Calculated properties

Calculations on Li4CoZnIn2 intermetallic [No. 160] with MACE-MPA-0 (machine-learned potential) yield an elastic stiffness coefficient c44 of 26.72 GPa.